First-principles data

an N dangling bond (backed by two Si and one Ga) with Se in place of the N near the interface of Si3N4 on the polar faces of Al0.25Ga0.75N, 1.3 Å into the amorphous Si3N4 from interface 1, the metal face, (0001), of Al0.25Ga0.75N against Si3N4; HISS (remark: one site in one model; a metastable level in HSE06; the same calculation in HSE06 missed its lab check); defect transition level (+1/0) above EV of Al0.25Ga0.75N 1.51 eV
substitutional S on the site of a threefold N with three Ga neighbours, near an interface of SiO2 on polar Al0.25Ga0.75N, SiO2/Al0.25Ga0.75N interface 2, nitrogen-polar (000-1) orientation of the Al0.25Ga0.75N, 1.1 Å into the Al0.25Ga0.75N; HSE (remark: one site in one model; a metastable level; this method missed its lab check); defect transition level (+1/0) above EV of Al0.25Ga0.75N 0.79 eV
N vacancy with 2 F atoms added near the interface between Al2O3 and Al0.25Ga0.75N(0001), Al2O3/Al0.25Ga0.75N interface 1, gallium-polar (0001) orientation of the Al0.25Ga0.75N, 1.5 Å into the Al0.25Ga0.75N; r²SCAN (remark: one site in one model; one charge is only metastable; includes a wider rearrangement of the stack; the defect moves or rebonds away from this site; the same calculation in HSE06 missed its lab check); defect transition level (+2/+1) above EV of Al0.25Ga0.75N -0.72 eV